Calculated properties

gas-phase reaction WCl5(NMe2) → WCl5 + NMe2
functional: a collision-limit estimate on ωB97M-V//PBE0-D3(BJ)
remark: not checked against measurements; unsure, as CCSD(T) disagrees; spin-orbit coupling is treated only roughly
log10 of an upper bound on the high-pressure rate constant in s⁻¹ (200 °C): -0.3